First-principles data

non-crystalline HfO2 on top of a single WSe2 monolayer, Se atom (bonded to 3 W at 2.49 to 2.54 Å; 3.1 Å from the defect's centre; 1.7 Å into the monolayer WSe2 from the interface) at a Se vacancy (charge 0; 1.6 Å into the monolayer WSe2 from the interface) in a stack by r²SCAN ΔSCF on HSE06+D3(BJ) geometries (remark: atoms' shifts narrowly missed their lab check; one small model of the interface) => Se 3d core-level shift relative to the same atom in the defect-free structure -0.02 eV
α-quartz SiO2 (P3221), Al on Si's site next to B on Si's site, charge -1, spin 1/2, about C1 symmetry, nucleus: Si with 4 O at 1.59 to 1.63 Å, 3.24 Å from the atom with the most spin by PBEsol on HSE06 geometries (remark: HSE06, which gave the structure, may spread the hole too far) => site spin magnetisation (Voronoi-cell integration) 0.000 electrons
the gas-phase dissociation SiCl2Br⁻ → SiCl2 + Br⁻ by ωB97M-V//ωB97X-D3(BJ) (remark: not checked against measurements) => dissociation energy at 0 K 1.80 eV
wurtzite GaN (P63mc), F on N's site next to a vacancy of Ga, charge +2, spin 3/2, about Cs symmetry, nucleus: N with 4 Ga at 1.94 to 1.96 Å, 2.98 Å from the atom with the most spin, mean of 2 alike by PBEsol on HSE06 geometries (remark: a state with opposed spins is lower; the ground state is unsure) => ¹⁴N Fermi contact hyperfine constant 1.32 MHz, ¹⁴N dipolar HFCC A_dip (A∥ = A_iso + 2A_dip) 1.13 MHz, quadrupolar coupling constant CQ for nitrogen-14 0.25 MHz, site spin magnetisation (Voronoi-cell integration) 0.069 electrons
bare W(100), one impact of a neutral 15 eV He atom, incident along the normal, on a line that passes 1.21 Å from W at the top and 1.58 Å from W at the top, slab at 0 K, at the moment of the greatest force on the projectile by RPBE on r²SCAN geometries (remark: not checked against measurements; one trajectory, not a mean) => potential energy relative to the slab at rest and the projectile at infinity 13.14 eV
hydroxylated (0001) surface of α-Al2O3 (15.3 bridging OH per nm²) after OH-to-Cl exchange of 5.1 per nm², reaction OH(surface) + HCl(g) → Cl(surface) + H2O(g), 1.37 nm² surface cell by (RPA+rSE)@PBEsol//r²SCAN+rVV10 (remark: not checked against measurements; a rebuilt layer, which a real surface needn't reach) => coverage-averaged reaction energy, 0 → this coverage 0.42 eV
gallium–niobium neutral-atom pair in isolation, lowest potential curve found, separated-atom asymptote set to zero by scalar-relativistic MP2 (remark: not checked against measurements) => interaction potential at an internuclear distance of 1 Å 139.5 eV, interaction potential at an internuclear distance of 1.1 Å 89.95 eV, interaction potential at an internuclear distance of 1.2 Å 58.18 eV, interaction potential at an internuclear distance of 1.3 Å 37.73 eV, interaction potential at an internuclear distance of 1.4 Å 24.51 eV, interaction potential at an internuclear distance of 2 Å 0.135 eV
gaseous Sn(OH)3, name: trihydroxotin by r²SCAN-D4//ωB97X-D3(BJ) (remark: not checked against measurements) => vertical IE 8.95 eV, adiabatic ionization potential 8.15 eV, vertical electron affinity 2.04 eV, EA_ad 2.84 eV, first VDE of the corresponding monoanion 3.30 eV
the gas-phase dissociative ionization e⁻ + CoCl2(py) → CoCl2⁺ + pyridine + 2 e⁻, py: pyridine by PBE0-D3(BJ)//ωB97X-D3(BJ) (remark: not checked against measurements) => 0 K thermochemical threshold energy 11.73 eV
bare, step-free P63/mmc Al3Ir(0001) surface with Al as the terminating layer, terminated with the top layer 1.32 Å above the next (Al/Ir) layer, (1×1) surface cell by r²SCAN (remark: not checked against measurements) => interband share of electron reflection 0.01
bixbyite In2O3, Ge-Si pair (Ge(In)–Si(In)), +2 charge state, on the indium site with 6 oxygen neighbors between 2.13 and 2.23 Å by r²SCAN => atoms-in-molecules (AIM) charge of one oxygen atom 2.8 Å from the defect's center -1.27 e, atoms-in-molecules (AIM) charge of one indium atom 2.9 Å from the defect's center 1.94 e, atoms-in-molecules (AIM) charge of one oxygen atom 3.3 Å from the defect's center -1.49 e, atoms-in-molecules (AIM) charge of one oxygen atom 3.4 Å from the defect's center -1.27 e, atoms-in-molecules (AIM) charge of one oxygen atom 3.5 Å from the defect's center -1.30 e, atoms-in-molecules (AIM) charge of one indium atom 3.9 Å from the defect's center 1.94 e
P in place of one N atom in the top plane of the N-terminated ε-TaN(10-11) surface by RPBE on rescaled rev-vdW-DF2 geometries (remark: the same calculation in rev-vdW-DF2 missed its lab check on pure metals) => substitution energy (P taken from gaseous PH3 minus 3/2 H2, N returned to gaseous NH3 minus 3/2 H2) -0.14 eV, impurity segregation energy, E(this site) − E(same site type 4.8 Å deep) -2.97 eV